DFT results

formula  system  functional  remark  result
low-density amorphous structure of InGaZnO4 at 5.24 grams per cubic centimetre  O atom (bonded to 1 In, 1 Ga and 2 Zn; 3.43 Å from the defect) at interstitial H (charge +1; as a hydroxyl; nearest metals Ga at 2.4 Å, In at 2.6 Å, Zn at 2.7 Å, Ga at 2.9 Å and Zn at 3.4 Å)  LAK on r2SCAN geometries  such values missed their lab check; a learned potential made the glass  quadrupole coupling C_Q of ¹⁷O -3.27 MHz
amorphous In-Zn-O with In:Zn = 1:2  O atom (bonded to 1 In and 3 Zn; 2.26 Å from the defect) at an O vacancy holding two H (charge +2; as one H on metal and a hydroxyl; the missing O was bonded to 2 In and 2 Zn; nearest metals Zn at 1.9 Å, In at 2.4 Å, Zn at 2.7 Å, In at 2.7 Å and Zn at 3.1 Å)  HSE06 on r2SCAN geometries  such values missed their lab check; a learned potential made the glass  quadrupole coupling C_Q of ¹⁷O -2.77 MHz
amorphous Ga-Zn-O with Ga:Zn = 1:2  O atom (bonded to 1 Ga and 2 Zn; 3.30 Å from the defect) at an O vacancy (charge 0; the missing O was bonded to 1 Ga and 3 Zn; nearest metals Zn at 1.6 Å, Zn at 1.7 Å, Ga at 1.8 Å, Zn at 2.3 Å and Zn at 3.5 Å)  HSE06 on r2SCAN geometries  such values missed their lab check; a learned potential made the glass  quadrupole coupling C_Q of ¹⁷O 5.81 MHz
Ga2O3 in the amorphous phase  O atom (bonded to 3 Ga at 1.83 to 1.91 Å) (the 3rd highest in coupling of 5 such), melt-quench model no. 5, without defects  r2SCAN with semicore states  such values missed their lab check; a learned potential made the glass  quadrupole coupling C_Q of ¹⁷O 6.04 MHz
amorphous In-Ga-Zn-O (In:Ga:Zn = 1:3:6)  O atom (neighbours Ga at 1.84 Å (which has 4 O), Zn at 1.94 Å (4 O), Zn at 1.98 Å (3 O), Zn at 2.30 Å (4 O); 2.55 Å from the defect) at interstitial H (charge -1; as H on metal; nearest metals Zn at 1.7 Å, Zn at 1.7 Å, Ga at 2.9 Å, Zn at 3.1 Å and Ga at 3.4 Å)  r2SCAN meta-GGA  such values missed their lab check; a learned potential made the glass; usually not the lowest form at this charge  quadrupole coupling C_Q of ¹⁷O -3.14 MHz; field-gradient asymmetry η 0.88
amorphous In-Zn-O with In:Zn = 2:1  O atom (bonded to 2 In and 2 Zn at 1.99 to 2.32 Å), melt-quench model no. 8, without defects  LAK on r2SCAN geometries  such values missed their lab check; a learned potential made the glass  quadrupole coupling C_Q of ¹⁷O 2.10 MHz
amorphous Ga-Zn oxide (Ga:Zn = 2:1)  O atom (bonded to 3 Ga and 1 Zn; 3.28 Å from the defect) at interstitial H (charge +1; as a hydroxyl; nearest metals Ga at 2.4 Å, Ga at 2.5 Å, Zn at 2.5 Å, Ga at 2.6 Å and Ga at 3.4 Å)  LAK on r2SCAN geometries  such values missed their lab check; a learned potential made the glass; includes a lasting rearrangement of the glass; the sign means little, as η is near 1  quadrupole coupling C_Q of ¹⁷O 2.08 MHz
amorphous In-Ga-Zn oxide (In:Ga:Zn = 5:1:3)  O atom (bonded to 4 In; to 4 In and 1 Zn without the defect; 3.00 Å from the defect) at an O vacancy holding one H (charge -1; as H on metal; the missing O was bonded to 2 In and 2 Zn; nearest metals In at 1.6 Å, In at 2.0 Å, Zn at 2.1 Å, Zn at 3.2 Å and Zn at 3.5 Å)  LAK on r2SCAN geometries  such values missed their lab check; a learned potential made the glass; metals trap two of the electrons, and in HSE06 such forms are almost never as stable as charge +1  quadrupole coupling C_Q of ¹⁷O -2.32 MHz
amorphous In-Ga-Zn-O (In:Ga:Zn = 1:4:1)  O atom (bonded to 1 In, 1 Ga and 1 Zn; 3.73 Å from the defect) at an O vacancy (charge 0; the missing O was bonded to 1 In and 2 Ga; nearest metals Ga at 1.8 Å, In at 1.8 Å, Ga at 2.6 Å, Ga at 3.3 Å and Ga at 3.3 Å)  LAK on r2SCAN geometries  such values missed their lab check; a learned potential made the glass  quadrupole coupling C_Q of ¹⁷O -3.64 MHz
amorphous Ga-Zn-O with Ga:Zn = 1:5  O atom (bonded to 1 Ga and 3 Zn at 1.87 to 2.28 Å), melt-quench model no. 6, without defects  r2SCAN with semicore states  such values missed their lab check; a learned potential made the glass  quadrupole coupling C_Q of ¹⁷O 3.27 MHz
amorphous In-Ga oxide (In:Ga = 1:5)  O atom (bonded to 3 Ga at 1.83 to 1.91 Å) (the higher in coupling of 2 such), defect-free, quenched sample 7  r2SCAN with semicore states  such values missed their lab check; a learned potential made the glass  quadrupole coupling C_Q of ¹⁷O 5.22 MHz
amorphous In-Ga oxide (In:Ga = 1:2)  O atom (neighbours Ga at 1.78 Å (which has 4 O), In at 2.11 Å (5 O), In at 2.15 Å (6 O); 2.78 Å from the defect) at an O vacancy holding one H (charge +1; as H on metal; the missing O was bonded to 3 Ga; nearest metals Ga at 1.6 Å, Ga at 2.8 Å, Ga at 2.9 Å, In at 3.1 Å and Ga at 3.5 Å)  r2SCAN meta-GGA  such values missed their lab check; a learned potential made the glass  quadrupole coupling C_Q of ¹⁷O 4.79 MHz; field-gradient asymmetry η 0.76
amorphous Ga-Zn-O with Ga:Zn = 5:1  O atom (bonded to 2 Ga and 1 Zn at 1.83 to 1.92 Å), melt-quench model no. 8, without defects  r2SCAN with semicore states  such values missed their lab check; a learned potential made the glass  quadrupole coupling C_Q of ¹⁷O 5.44 MHz
amorphous In-Ga-Zn oxide (In:Ga:Zn = 2:3:1)  O atom (bonded to 2 In, 1 Ga and 1 Zn at 2.06 to 2.22 Å), defect-free, quenched sample 8  LAK on r2SCAN geometries  such values missed their lab check; a learned potential made the glass  quadrupole coupling C_Q of ¹⁷O -1.49 MHz
amorphous In-Ga-O with In:Ga = 2:1  O atom (bonded to 3 In; 2.86 Å from the defect) at an O vacancy holding one H (charge +1; as H on metal; the missing O was bonded to 1 In and 2 Ga; nearest metals In at 1.6 Å, Ga at 1.9 Å, Ga at 3.2 Å, In at 3.2 Å and Ga at 3.3 Å)  LAK on r2SCAN geometries  such values missed their lab check; a learned potential made the glass; includes a lasting rearrangement of the glass  quadrupole coupling C_Q of ¹⁷O 4.22 MHz
amorphous In-Ga-Zn-O (In:Ga:Zn = 4:1:1)  O atom (bonded to 4 In; 3.12 Å from the defect) at an O vacancy with one H 3.7 Å away (charge -1; as H on metal; the missing O was bonded to 4 In; the metals nearest to the vacant site are Ga at 1.7 Å, In at 1.7 Å, In at 1.8 Å, In at 3.2 Å and Zn at 3.6 Å)  LAK on r2SCAN geometries  such values missed their lab check; a learned potential made the glass; it may ionize in a larger cell; metals trap two of the electrons, and in HSE06 such forms are almost never as stable as charge +1  quadrupole coupling C_Q of ¹⁷O 1.63 MHz